Calculations on Pd₄As (001) (P-42₁c, no. 114) (5.7 Å slab) with PET-OMat-S (machine-learned potential) yield a surface energy σ of 1.30 J/m².